First-principles data

[RPBE//rev-vdW-DF2] the reaction Co(tmeda)Cl2* + Si* → Co(tmeda)Cl* + SiCl* on Co/Si-terminated CoSi(100), tmeda: tetramethylethylenediamine (remark: this method puts whole depositions too far uphill): reaction energy (each species adsorbed separately) = 0.10 eV
[rev-vdW-DF2] ligand dissociation step Al(N(CH3)2)Cl_ads → AlCl_ads + N(CH3)2_ads on the Al-terminated Al3Ta(110) slab (remark: this method puts whole depositions too far uphill): reaction energy (each species adsorbed separately) = 0.66 eV
[RPBE//rev-vdW-DF2] surface step RhCl(PF3)2* + Al* → Rh(PF3)2* + AlCl* on the (211) face of rhodium (remark: this method puts whole depositions too far uphill; a bond is so stretched that an adsorbate may be little more than its pieces): reaction energy (each species adsorbed separately) = -0.99 eV
[rev-vdW-DF2//r²SCAN+rVV10] a-HfO2 with an OH site density of 6.7 sites/nm², reaction Hf(NMe2)4 → HfC8H24N4(H)* (in which the surface's O-H bond parts, with what it took from the surface in brackets; Hf(NMe2)4 = tetrakis(dimethylamido)hafnium) at a full inhibitor layer of methoxytrimethylsilane (bound by SiMe3(OMe) + H* → SiC3H9* + CH4O; 2.5 per nm²), less one molecule per cell,, lateral cell area: 1.19 nm² (remark: not checked against measurements; one patch of a glass that a learned potential made): reaction energy (from the separated reactants to the adsorbed products) = -1.10 eV
[optB88-vdW//rev-vdW-DF2] c-[C(CH2CH3)CCHCHCH]* + O* → c-[C(CHCH3)CCHCHCH]* + OH* on Ru(10-15) (remark: not checked against measurements): reaction energy (each species adsorbed separately) = 0.09 eV
[rev-vdW-DF2] OH* → H* + O* on Si-terminated NbSi2(10-12) (remark: not checked against measurements; the surface itself rearranges): reaction energy (each species adsorbed separately) = -0.65 eV
[HSE06-D3(BJ)//r²SCAN+rVV10] F-terminated Si(100)-(2×1), one F per dimer atom, etch step (*Si)GeF3 + F(g) → *Si• + GeF4(g) (F• breaking the last Ge-Si back bond, from the Ge side; once the site has reacted with 2 F2; Ge in place of the reacting Si atom), lateral cell area of 1.18 nm² (remark: not checked against measurements): reaction energy (from the separated reactants to the separated products) = -2.72 eV
[r²SCAN+rVV10] amorphous Si3N4, surface groups: 4.3 NH2/nm² + 4.3 NH/nm², reaction [C2H3O2]* + HfCp(OMe)3 → OMe* + [C2H3O2]Hf(C5H5)(OMe)2 (HfCp(OMe)3 = (cyclopentadienyl)trimethoxohafnium) at a full inhibitor layer of acetic acid (bound by AcOH + NH2* → C2H3O2* + NH3; 4.3 per nm²), lateral cell area: 1.16 nm² (remark: not checked against measurements; its edge-sharing tetrahedra may be unusually reactive; one patch of a glass that a learned potential made; the slab has a lower form): reaction energy (from the separated reactants to the separated products) = -0.38 eV
[HSE06-D3(BJ)//r²SCAN+rVV10] Si(001)-2×1 with H termination outside the reaction site and one Sn substituted for the first atom's dimer partner, reaction Cl* + H* → HCl(g) (recombinative desorption) at neighbouring atoms of two dimers in one row (Si-Cl and Si-H), 2.36 nm² slab cell (remark: not checked against measurements): reaction energy (to the separated products) = 3.15 eV
[RPBE//rev-vdW-DF2] surface reaction TaF* + H* → Ta* + HF* on the Si-terminated TaSi2(10-12) surface (remark: this method puts whole depositions too far uphill): reaction energy (each species adsorbed separately) = 2.54 eV
[optB88-vdW//rev-vdW-DF2] Ir(111)-mediated conversion of Ir(cyclo[C(CH2)CHCHCHCH])(1,3-CHD)* to Ir(1,3-CHD)* and cyclo[C(CH2)CHCHCHCH]*, chd: 1,3-cyclohexadiene (remark: this method puts whole depositions too far uphill): reaction energy (each species adsorbed separately) = -0.62 eV
[rev-vdW-DF2//r²SCAN+rVV10] α-cristobalite SiO2(101) with 4.9 single silanols per nm², reaction O-SiH(NMe2)2* → O-SiH2(NMe2)* + MeN=CH2 (β-hydride elimination; following O-H* + SiH(NMe2)3 → O-SiH(NMe2)2* + HNMe2; the grafted Si is bonded to one O of the surface), 1.63 nm² cell (remark: not checked against measurements): reaction energy (to the separated products) = 2.16 eV, reaction energy (to the separated products, at the best site found) = 1.90 eV, reaction energy (to the adsorbed products, before desorption) = 1.51 eV, desorption energy of the gaseous product = 0.64 eV
[optB88-vdW//rev-vdW-DF2] surface step CH3CC* + O* → CH2CC* + OH* on the (110) face of molybdenum (remark: not checked against measurements): reaction energy (each species adsorbed separately) = 1.32 eV
[r²SCAN+rVV10//rev-vdW-DF2] surface step NH3* + I* → NH2* + HI* on the (111) face of copper (remark: not checked against measurements): reaction energy (each species adsorbed separately) = 2.29 eV
[rev-vdW-DF2] the reaction CH3C* → CH2C* + H* on Sc/Si-terminated ScSi(010) (axes c < a < b) (remark: not checked against measurements): reaction energy (each species adsorbed separately) = 0.10 eV
[r²SCAN+rVV10//rev-vdW-DF2] SiH3CH2CHCH2* dissociation to SiH2CH2CHCH2* + H* on Si-terminated IrSi(011) (cell axes ordered b < a < c) (remark: not checked against measurements; a pose with a barely broken bond is lower): reaction energy (each species adsorbed separately) = -1.97 eV